DFT results

Within r²SCAN, hexagonal Pt$_2$HfSi (P6$_3$/mmc, hexagonal) is found to have a theoretical E$_g$ of 0.00 eV.
cubic FeTiTe (F-43m, cubic) was studied in r²SCAN, where its crystallographic density D$_x$ equals 7.70 g/cc, its energy relative to the most stable decomposition products equals 150 meV/atom and its atomisation energy per atom equals 4.28 eV atom⁻¹.
Within r2SCAN+rVV10, monoclinic ThTl$_2$Po$_3$ (C2/m, monoclinic) is found to have a crystallographic density D$_x$ of 9.05 g/cc and an atomisation energy per atom of 3.77 eV atom⁻¹.
Within r²SCAN, orthorhombic LaBiAl$_2$O$_6$ (Pmc2$_1$, orthorhombic) is found to have a volume per atom of 11.0 Å^3/atom.
monoclinic Na$_2$CaPbO$_4$ (P2/c, monoclinic) (species: O2, start: crystal) was studied in GGA-PBE (remark: the crystal is unstable), where its O$_2$ release energy equals 2.74 eV per molecule.
rhombohedral CsYCd$_3$S$_5$ (R3m, rhombohedral) was studied in HSE, where its theoretical direct gap E$_g$^dir equals 2.67 eV.
orthorhombic Gd$_2$CuO$_4$ (Cmce, orthorhombic) was studied in r²SCAN, where its largest local moment equals 6.84 μB, its μ_0M_s equals 0.00 T and its magnetic energy difference ΔE = E$_{other}$ − E$_{FM}$ (lowest-energy other order) equals -35 meV per magnetic atom.
Within r²SCAN, Ti3Fe9Ge4 (Pm-3m) is found to have a formation enthalpy of -0.19 eV atom⁻¹.
orthorhombic Re$_2$Ni$_2$BeSi (Cmcm, orthorhombic) was studied in r²SCAN, where its bulk elastic modulus equals 304 GPa.
trigonal BaSrFe$_4$O$_8$ (P-31m, trigonal) was studied in r²SCAN, where its theoretical direct gap E$_g$^dir equals 2.78 eV.
orthorhombic LiYSiO$_4$ (Pnma, orthorhombic) was studied in r²SCAN, where its volume per atom equals 12.0 Å^3/atom.
cubic Bi$_2$CdS$_4$ (Fd-3m, cubic) was studied in r2SCAN+rVV10, where its net spin moment equals 0.00 μ_B/atom.